Compound, Space group, Case, Method, Remark, Result, experiment
powellite (calcium molybdate), -, "(001) facet, 5.7 Å film", PBEsol, -, IP 7.34 eV, -
(0001) Al3Ti4 surface, P63/m, 6.7 Å film, PBEsol, -, work function 4.42 eV, -
Gd2CuO4, I4/mmm, -, PBEsol, -, a-axis lattice constant 3.853 angstrom; lattice constant c 11.79 angstrom; density ρ 8.392 g/cm3; average nearest-neighbor distance 2.116 angstrom; mean Gd–neighbor distance (4 nearest neighbors) 2.258 angstrom, "a = 3.89, c = 11.85 Å (tetragonal)"
Zn2SeTe, R3m, "neutral Zn-on-Te antisite, 28-atom cell, from the pure elements", HSE06, -, formation enthalpy 3.79 eV, -
Cd3Mg3Se8Zn2, P-4, "neutral Se vacancy (VSe) (next to 2 Cd, 1 Mg and 1 Zn), 32-atom cell", r²SCAN, -, calculated largest energy gap near the Fermi level 1.968 eV; calculated energy gap between occupied and unoccupied states 1.968 eV, -
Al7NiRu6, R-3, -, LDA, -, "near-Fermi-level density of states (DOS, window half-width ≈ 0.4 eV) 0.694 states/eV per atom", -
(001) AgLaZn2 surface, Pnma, 15.3 Å film, PBEsol, -, work function 2.85 eV, -
Sc2TiNbGe2, P-4m2, "(001) surface, 14.6 Å film", r²SCAN+SOC, -, specific surface energy 1.01 J/m², -
ScMnSi, P4/nmm, -, PBEsol, -, elastic stiffness coefficient c13 79.46 GPa; elastic stiffness coefficient c33 212.3 GPa; elastic stiffness coefficient c44 68.65 GPa; largest atomic spin magnetic moment 1.925 μ_B; polycrystalline Poisson's ratio ν (Hill average) 0.283; v_L (polycrystal) 6.645 km/s, -
CoPTe, Pca21, "(100) surface, 5.8 Å film", mBEEF, -, calculated smallest valence-to-conduction band gap at the same k-point 0.497 eV, -
ruthenium(IV) oxide, Pa-3, "substitutional Pd on the Ru site (PdRu), 1 in 8", PBEsol, -, "near-Fermi-level density of states (DOS, window half-width ≈ 0.4 eV) 0.498 states/eV per atom", -
Ag2I4Te, I4/m, -, HSE06, -, calculated smallest valence-to-conduction band gap at the same k-point 2.405 eV, -
(010) AlGa2Li3O6 surface, Cm, 4.6 Å film, LDA, -, IP 6.43 eV, -
Ru4SbY3, C2/m, -, r²SCAN, -, "near-Fermi-level density of states (DOS, window half-width ≈ 0.4 eV) 0.533 states/eV per atom", -
(100) AsBa2 surface, I4/mmm, 12.3 Å film, HSEsol, -, "near-Fermi-level density of states (DOS, window half-width ≈ 0.2 eV) 0.599 states/eV per atom", -
RhRuSnZn, F-43m, "substitutional Ga on the Zn site (GaZn), 1 in 8", HSE06, -, substitutional energy -0.63 eV, -
Ca3C3Cl2, Cmcm, "B substituting for C (4-fold site), 16.7% B", r²SCAN, -, a-axis lattice constant 3.761 angstrom; b-axis length 13.62 angstrom; lattice constant c 11.70 angstrom; average distance from the dopant site to its 2 nearest neighbors 1.435 angstrom; ΔV/V (per-atom volumes) 1.284 %, -
(110) Mo2NiRh surface, Pmmm, 6.6 Å film, HISS, -, "near-Fermi-level density of states (DOS, window half-width ≈ 0.2 eV) 0.629 states/eV per atom", -
(001) CIn2Ti4 surface, I41/amd, 12.7 Å film, BLYP, -, work function 3.67 eV, -
Hf2O6PbSr, Amm2, "substitutional Bi on the Hf site (BiHf), 1 in 6", HSE06, -, a-axis lattice constant 4.165 angstrom; b-axis length 8.271 angstrom; lattice constant c 8.292 angstrom; average distance from the dopant site to its 6 nearest neighbors 2.198 angstrom; ΔV/V (per-atom volumes) 1.945 %, -
Cl4Cu2KTl, I222, -, SCAN+rVV10, doubtful: it includes the strain energy of another functional's geometry, ΔE_f -1.14 eV/atom, -
AcOBr, P4/nmm, -, RS-DDH, -, calculated band-gap energy 6.17 eV, -
CaN2Sn, I-42d, "neutral N vacancy (VN), 32-atom cell, from the pure elements", MS0, doubtful: it includes the strain energy of another functional's geometry, formation enthalpy 1.75 eV, -
ITeV, P21/m, "atomically thin sheet, 1 layer", HSEsol, -, conduction band minimum below the vacuum level 4.59 eV, -
(110) CoGaRuV surface, P4mm, 6.3 Å film, PET-OMat-S (machine-learned potential), -, specific surface energy 1.82 J/m², -
(001) CuLaZr surface, Cmcm, 4.9 Å film, HSE06, -, "near-Fermi-level density of states (DOS, window half-width ≈ 0.2 eV) 1.073 states/eV per atom", -
shandite Co3Se2Sn2, R-3m, "neutral Se vacancy (VSe), 28-atom cell, from the pure elements", r²SCAN+rVV10, doubtful: it includes the strain energy of another functional's geometry, formation enthalpy 2.02 eV, -
Y2Cu2Te, P-6m2, "Mn substituting for Cu (site 2 of 2), 25% Mn", PBEsol, -, "near-Fermi-level density of states (DOS, window half-width ≈ 0.4 eV) 0.683 states/eV per atom; spin polarization ratio near the Fermi energy -8.67 %; largest atomic spin magnetic moment 2.910 μ_B", -
In3Sr5, Fmmm, "substitutional Ba on the Sr site (BaSr) (8-fold site), 1 in 20", r²SCAN, -, a-axis lattice constant 12.47 angstrom; b-axis length 12.47 angstrom; lattice constant c 16.50 angstrom; average distance from the dopant site to its 8 nearest neighbors 3.793 angstrom; ΔV/V (per-atom volumes) 0.839 %, -
ZrSiC2, Cm, -, SevenNet-l3i5 (machine-learned potential), -, atomic volume 13.2 Å³ per atom, -
CuInSiTe4, I-4, "substitutional Zn on the In site (ZnIn), 1 in 5", SCAN+rVV10, doubtful: it includes the strain energy of another functional's geometry, substitutional energy 0.39 eV, -
B6Co21Ga2, Fm-3m, "substitutional C on the B site (CB), 1 in 6", PET-OMat-S (machine-learned potential), -, substitutional energy 1.05 eV, -